| crystal | space group | system | functional | remark | result |
|---|---|---|---|---|---|
| Sn2SeS3 | R-3m | - | DFT-PBEsol | doubtful | direction-averaged optical dielectric constant 8.023; polarization-averaged long-wavelength refractive index 2.833 |
| B₄P₂AsSb | #115 | - | DFT-PBEsol | doubtful | direction-averaged optical dielectric constant 10.38; polarization-averaged long-wavelength refractive index 3.223 |
| Al₂TeS₂ | #9 | - | DFT-PBEsol | doubtful | direction-averaged optical dielectric constant 7.023; polarization-averaged long-wavelength refractive index 2.650 |
| InLuFr₂I₆ | #225 | - | DFT-PBEsol | - | direction-averaged optical dielectric constant 4.492; polarization-averaged long-wavelength refractive index 2.119; Δn (n_e − n_o) 0.000 |
| La₂C₂N₄ClF | #6 | - | DFT-PBEsol | - | direction-averaged optical dielectric constant 4.548; polarization-averaged long-wavelength refractive index 2.133 |
| Sr2Ca4TeSe5 | C2 | - | DFT-r2SCAN | - | direction-averaged optical dielectric constant 5.099; polarization-averaged long-wavelength refractive index 2.258 |
| MgZn7O8 | P3m1 | +3% biaxial strain in the (0001) plane, other dimensions held | DFT-PBEsol | doubtful | direction-averaged optical dielectric constant 4.918; polarization-averaged long-wavelength refractive index 2.218 |
| Ga₂AlPAs₂ | #119 | [100] axis strained uniaxially by +2% | SG4 | doubtful | direction-averaged optical dielectric constant 11.53; polarization-averaged long-wavelength refractive index 3.395 |
| MgCdSSe | P3m1 | +2% biaxial strain in the (0001) plane | DFT-PBEsol | doubtful | direction-averaged optical dielectric constant 5.525; polarization-averaged long-wavelength refractive index 2.351 |
| InAlN₂ | #115 | under uniaxial strain of +3% in the [100] direction, other dimensions fixed | DFT-PBEsol | doubtful | direction-averaged optical dielectric constant 6.695; polarization-averaged long-wavelength refractive index 2.587 |
| AlInCdTe₄ | #82 | - | DFT-PBEsol | doubtful | direction-averaged optical dielectric constant 9.268; orientation-averaged phonon thermal conductivity at 300 K 2.564 W m⁻¹ K⁻¹; κ_L perpendicular to c at 300 K 2.333 W m⁻¹ K⁻¹; lattice thermal conductivity parallel to c (300 K) 3.027 W m⁻¹ K⁻¹; directionally averaged lattice thermal conductivity at 300 K without isotope scattering 2.596 W m⁻¹ K⁻¹; polarization-averaged long-wavelength refractive index 3.044 |
| NiSrTeO₆ | #149 | biaxial ε_∥ = +3.6%, (0001) plane | PBEsol+U | - | direction-averaged optical dielectric constant 5.679; polarization-averaged long-wavelength refractive index 2.383 |
| Zn₂Mg₃Se₂Te₃ | #160 | biaxial ε_∥ = +2%, (101̄0) plane | DFT-PBEsol | doubtful | direction-averaged optical dielectric constant 6.629; polarization-averaged long-wavelength refractive index 2.575 |
| Ag₃K₂RbSb₂ | #166 | - | DFT-r2SCAN | - | direction-averaged optical dielectric constant 7.538; polarization-averaged long-wavelength refractive index 2.746 |
| In2SnTeO8 | Cmmm | - | DFT-PBEsol | doubtful | direction-averaged optical dielectric constant 4.866; polarization-averaged long-wavelength refractive index 2.206 |
| HfYNO₂ | #24 | - | r2SCAN+D3(BJ) | - | direction-averaged optical dielectric constant 5.407; polarization-averaged long-wavelength refractive index 2.325 |